| Crystal | Space group | System | Functional | Density of states within about 0.4 eV of the Fermi level [states/eV per atom] |
|---|---|---|---|---|
| In2NP | P3m1, #156 | neutral V_N defect, 36-atom cell | DFT (PBEsol) | 0.172 |